DFT results

SiMe3(NMe2) adsorbed on amorphous SiO2 with 4.1 F per nm², non-dissociative adsorption, θ = 0.69 nm⁻²; r2SCAN+rVV10 (remark: one small patch, and a learned potential made the glass; the surface is metastable, as it has a lower form); d_min(H_ads···F_surf), nonbonded: 2.44 Å; largest change in Si-N bond length on adsorption: 0.015 Å; largest change in C-H bond length on adsorption: 0.011 Å
amorphous InGaZnO4 cooled from the melt at 3 K/ps, O atom (bonded to 2 In and 1 Ga; 2.89 Å from the defect) at an O vacancy holding two H (charge +2; as one H on metal and a hydroxyl; the missing O was bonded to 2 In and 1 Zn; nearest metals In at 2.1 Å, Zn at 2.1 Å, In at 2.2 Å, Ga at 2.9 Å and Zn at 3.4 Å); DFT (r2SCAN) (remark: not checked against measurements; a learned potential made the glass; without the cell's charged background, about 0.2 eV higher per unit of positive charge; with the core hole its sign may differ); initial-state O 1s core-level binding energy shift relative to the O average in the defect-free film: -0.03 eV; initial-state O 1s core-level shift (CLS) from the same atom's binding energy in the pristine structure: 0.18 eV
BN (space group F-43m), C on B's site; DFT (r2SCAN); Bader charge on C for defect charge state q = +1: 1.11 e; Bader charge on C for defect charge state q = 0: 0.93 e; Bader charge on C for defect charge state q = -1: 0.41 e
O vacancy near the amorphous HfO2/amorphous In3GaZn2O8 interface, at a depth of 5.5 Å in amorphous In3GaZn2O8 from interface 2, with 1 Ga, 1 In and 1 Zn nearest neighbors; hybrid DFT (HSE06) (remark: one site in one model); net spin magnetic moment in charge state 0: 0.00 μB; min. Zn-In distance across vacancy (charge state 0): 2.77 Å
amorphous Si4O5N2 with one added Ga atom, charge +1 e, most stable site in each amorphous cell, cell-averaged; DFT (r2SCAN) (remark: this method missed its lab check; a learned potential made the glass); distance from Ga to its nearest neighbor: 1.92 Å
CH3 adsorbed on N/Ti-terminated TiN(100), A = 1.07 nm²; rev-vdW-DF2 (remark: not checked against measurements); ΔE_ads per adsorbate (mean, 0.9 nm^-2, negative = exothermic): -1.82 eV; ΔE_ads per adsorbate (mean, 2.8 nm^-2, negative = exothermic): -1.81 eV; ΔE_ads per adsorbate (mean, 5.6 nm^-2, negative = exothermic): -1.77 eV; ΔE_ads per adsorbate (mean, 6.5 nm^-2, negative = exothermic): -1.72 eV; ΔE_ads per adsorbate (mean, 7.5 nm^-2, negative = exothermic): -1.66 eV; ΔE_ads per adsorbate (mean, 8.4 nm^-2, negative = exothermic): -1.57 eV
Y–O bond cleavage in YCl2(H2O)-OY(OH)2(H2O) (a cluster model of Y2O3) by F⁻ in aqueous solution, 3 additional explicit waters, etchant concentration 1 mol L⁻¹, via initial coordination of the entering ligand to the metal, not the lowest route located; LC-ωPBE-D3(BJ)/SMD//B3LYP-D4 (remark: this method missed its lab check; the metal has fewer neighbors than in many solids, so may react far more easily than its film; the metal may hold too few waters; ωB97M-V's barriers on metals are below measured ones; forms with a further bridge, which can be much lower, were left out); effective activation Gibbs energy at 25 °C (maximum rise above the lowest preceding minimum, reactants included): 47.9 kJ mol⁻¹
4H-SiC (space group P63mc), vacancy of Si, on the quasi-cubic site of Si, net spin 3 μB at charge -1 and 2 μB at charge -2, in a metastable form at charge -1; hybrid DFT (HSE06) (remark: such values missed their lab check); free-to-bound emission linewidth at 0 K (electron capture in charge state -1): 0.33 eV; PL band width W(0 K) for hole capture by the -2 state: 0.38 eV
gas-phase dissociation EtOH⁺ → C2H5⁺ + OH, parent molecule: ethanol; ωB97M-V//ωB97X-D3(BJ) (remark: not checked against measurements); D(0 K): 1.78 eV
the aqueous cleavage of the Si-N bond of Si(NH2)2F-NHSiH3 (a cluster model of silicon nitride) by water, no further explicit waters, etchant at 1 mol/L, associative path; ωB97M-V/SMD//B3LYP-D4 (remark: this method missed its lab check; probably overstates the barrier, as another protonated group would leave first; ωB97M-V's Si-N barriers are far below those from measured etch rates); effective activation Gibbs energy at 25 °C (maximum rise above the lowest preceding minimum, reactants included): 116.6 kJ mol⁻¹; log10 of the Eyring rate constant per bond (s⁻¹) in pure water at 25 °C: -7.6
amorphous In-Ga-Zn oxide (In:Ga:Zn = 4:1:1), O atom (bonded to 2 In and 1 Ga at 1.83 to 2.15 Å), defect-free, quenched sample 4; DFT (r2SCAN) (remark: such values missed their lab check; a learned potential made the glass); NQCC C_Q for ¹⁷O: 4.88 MHz; EFG asymmetry parameter η: 0.38
Al–ligand bond cleavage on Al-terminated Al3Ti(110) (Al(CH3CH(CH2)CH3)I* → AlI* + CH3CH(CH2)CH3*); rev-vdW-DF2; length of the breaking Al-C bond in the transition state: 2.73 Å; ν_imag of the transition state (magnitude, slab frozen): 44 cm⁻¹; Q_ads^TS (Bader, net): -0.94 e; ZPVE correction to the forward barrier height: -0.01 eV
Cu3P (space group P6_3cm); r2SCAN+rVV10//rev-vdW-DF2 (remark: not checked against measurements); ΔEf (from solid Cu and black phosphorus): -0.1 eV atom⁻¹
amorphous indium gallium zinc oxide with an atomic ratio of In:Ga:Zn = 1:1:2, O atom (bonded to 1 Ga and 2 Zn; 2.85 Å from the defect) at an O vacancy holding two H (charge +2; as one H on metal and a hydroxyl; the missing O was bonded to 1 In and 3 Zn; nearest metals Zn at 2.0 Å, Zn at 2.0 Å, In at 2.1 Å, Zn at 2.4 Å and Zn at 3.6 Å); HSE06 on r2SCAN geometries (remark: such values missed their lab check; a learned potential made the glass); NQCC C_Q for ¹⁷O: 5.56 MHz
diamond cubic Si (space group Fd-3m), C_{Si}-H_{i} complex, charge 0, C3v symmetry, local vibrational mode: the 2nd highest of 4, a bend or wag of H across its bond to C, 2-fold degenerate; PBEsol at r2SCAN's lattice; harmonic wavenumber for a supercell of 64 lattice sites with single-k-point sampling: 898 cm⁻¹
dissociation of adsorbed HBr into adsorbed Br and H on Si-terminated tetragonal WSi2(112); rev-vdW-DF2; length of the breaking Br-H bond in the transition state: 1.59 Å; ν_imag of the transition state (magnitude, slab frozen): 49 cm⁻¹; Q_ads^TS (Bader, net): -0.22 e; ZPVE correction to the forward barrier height: -0.04 eV